{"formula": "Cs2HfCl6", "sg": "Fm-3m", "xc": "r2SCAN+U", "formation energy [eV per atom]": -2.3}
{"formula": "monoclinic B₂O₃", "sg": "C2", "xc": "r²SCAN", "formation energy [eV per atom]": -2.5, "experiment": "B2O3 (phase not stated): formation enthalpy = -1273 kJ/mol (298 K)"}
{"formula": "monoclinic SrTeO₂F₄", "sg": "P2₁/m", "xc": "r²SCAN", "formation energy [eV per atom]": -2.5}
{"formula": "orthorhombic KAuCO₃", "sg": "Pmma", "xc": "HSE06+D3", "formation energy [eV per atom]": -1.3}
{"formula": "CsSm2CuSe4", "sg": "Cmcm", "xc": "GGA-PBE", "formation energy [eV per atom]": -1.5}
{"formula": "orthorhombic BeAl₂SeS₃", "sg": "Imm2", "xc": "GGA-PBE", "formation energy [eV per atom]": -1.0}
{"formula": "hexagonal Zr₂Ni₃Ge", "sg": "P6₃/mmc", "xc": "r²SCAN", "formation energy [eV per atom]": -0.6}
{"formula": "CuPS", "sg": "Imm2", "xc": "HSEsol", "formation energy [eV per atom]": -0.3}